## GaAl2PSbAs [P1]
MACE-MPA-0+D3(BJ) (machine-learned potential) results
formation enthalpy: -0.32 eV per atom

## MoSiC2 [P-4m2], neutral Si vacancy, 32-atom cell
DFT (PBEsol) results
electronic density of states near the Fermi level (within about 0.4 eV): 0.542 states/eV per atom

## (11-20) wurtzite GaAs surface, t_film = 8.0 Å
DFT (PBEsol) results
VBM depth below vacuum: 5.23 eV
measured: GaAs (F-43m): ionisation energy 5.47 eV (vacuum-cleaved surface)

## HgTe, (110) film, ca. 14 Å thick
HSE06@PBE results
VBM depth below vacuum: 5.29 eV

## Sb2SeTe2 [R-3m, no. 166], sheet, number of layers: 1
r2SCAN+rVV10 results
remark: doubtful
VBM depth below vacuum: 5.04 eV

## Zn4SSe2Te [P3m1, no. 156], neutral vacant tellurium site, 32-atom host supercell, chemical potentials taken from the elemental phases
DFT (PBE) results
formation energy E_f: 2.45 eV

## (111) body-centered cubic Au surface, t_film = 13.1 Å
DFT (PBEsol) results
mean nearest-neighbor separation: 2.736 Å
film thickness measured between the outermost atomic centers: 11.72 Å
smallest interatomic separation: 2.682 Å

## HfSnO4 [Cmmm, no. 65], nitrogen on the oxygen site (next to 2 Hf and 1 Sn), 12.5% N doping, -0.8% biaxial strain in the (010) plane ({110} in the parent tetragonal cell)
DFT (PBEsol) results
unit-cell parameter a: 6.720 Å
b: 6.860 Å
c-axis length: 3.169 Å
mean dopant-site bond length (CN = 3): 2.092 Å
volumetric strain based on volume per atom: 0.256 %

## wurtzite HgS [P63mc], (10-10) surface, 10.8 Å film
DFT (PBEsol) results
VBM depth below vacuum: 5.48 eV
measured: HgS (phase not stated): ionisation energy 5.9 eV (photoelectric threshold)

## (110) TaP surface [I41md, no. 109], t_film = 8.2 Å
WC results
WF: 4.19 eV

## HfSe2, sheet
DFT (PBEsol) results
electron affinity: 5.03 eV

## Ca4TeSe3 [Pm-3m, no. 221]
DFT (PBEsol) results
mean atomic volume: 26.9 A^3/atom

## AlIn3 [Pm-3m, no. 221]
DFT (PBE) results
mean atomic volume: 25.3 A^3/atom

## (10-10) PtPb surface [P63/mmc, no. 194], t_film = 7.6 Å
DFT (PBE) results
electronic density of states near the Fermi level (within about 0.2 eV): 0.769 states/eV per atom

## SrCuSb [P63/mmc], S substituting for Sb, 1 in 8
r2SCAN meta-GGA results
remark: doubtful
electronic density of states near the Fermi level (within about 0.4 eV): 0.234 states/eV per atom

## Pt2Pd3 [C2/m], (100) surface, 8.1 Å film
DFT (PBE) results
mean nearest-neighbor separation: 2.709 Å
film thickness measured between the outermost atomic centers: 7.002 Å
smallest interatomic separation: 2.691 Å

## (110) RuNiAgAl2 surface [I4mm, no. 107], t_film = 8.4 Å
PET-OMat-S (machine-learned potential) results
E_surf: 1.64 J/m2

## (100) Cu3Al4 surface [C2/m, no. 12], t_film = 13.0 Å
r2SCAN meta-GGA results
WF: 4.38 eV

## KI [Immm, no. 71], selenium on the iodine site, doped at 1 in 16, biaxially strained by -2.25% in the (110) plane
SevenNet-l3i5 (machine-learned potential) results
substitution energy E_sub: 1.85 eV

## NaYAsBr [P4/mmm, no. 123], neutral yttrium self-interstitial, 32-atom host supercell, chemical potentials taken from the elemental phases
DFT (PBEsol) results
formation energy E_f: 2.29 eV

## SnGeO4 [I-4m2, no. 119]
WC results
reciprocal of the direction-averaged inverse hole effective mass: 2.968 m0

## Hf2CSn MAX phase, neutral hafnium-on-tin antisite, cell size N_atoms = 32
r2SCAN meta-GGA results
electronic density of states near the Fermi level (within about 0.4 eV): 0.405 states/eV per atom

## Al3InPAs2Sb [Amm2, no. 38]
r2SCAN meta-GGA results
mean Al–neighbor distance (6 nearest neighbors): 2.700 Å

## In2SiS [R3m, no. 160], neutral vacant sulfur site, 28-atom host supercell, chemical potentials taken from the elemental phases
PET-MAD-S 1.6 (machine-learned potential) results
formation energy E_f: 2.44 eV

## (100) HfTa2O6 surface [I4/mmm, no. 139], t_film = 3.5 Å
DFT (PBEsol) results
WF: 3.21 eV

## AlIn2GaO6 [P-6m2, no. 187], neutral vacant oxygen site (next to 1 Ga and 3 In), cell size N_atoms = 40
DFT (PBE) results
mean radial displacement of the defect's first coordination shell (positive outward): -0.002 Å
maximum displacement of a host atom from its unrelaxed position: 0.188 Å

## Ga2AlN3 [P3m1], (11-20) surface, 7.9 Å film
DFT (PBEsol) results
electron affinity: 3.93 eV

## V2S3Te [P3m1, no. 156]
DFT-LDA results
electronic density of states near the Fermi level (within about 0.4 eV): 0.732 states/eV per atom
spin polarization near EF: -12.93 %
largest on-site spin moment: 0.863 Bohr magnetons

## (0001) Mn3Sn surface [P63/mmc, no. 194], t_film = 8.5 Å
DFT (PBE) results
WF: 4.40 eV

## WMoSi4 [Fddd], Pb substituting for Mo, 1 in 4
SevenNet-l3i5 (machine-learned potential) results
substitution energy E_sub: 6.01 eV

## Lu2FeAl3 [R-3m, no. 166]
DFT (PBE) results
electronic density of states near the Fermi level (within about 0.4 eV): 0.795 states/eV per atom
spin polarization near EF: -20.13 %
largest on-site spin moment: 2.052 Bohr magnetons

## CdPb2Cl6 [P-31m, no. 162]
DFT (PBEsol) results
formation enthalpy: -1.10 eV per atom